Si3Ge2C3 (Cmm2, orthorhombic), under biaxial strain of +1.5% in the (001) plane
functional: PET-MAD-S 1.6 (machine-learned potential)
volume: 14 Å³ per atom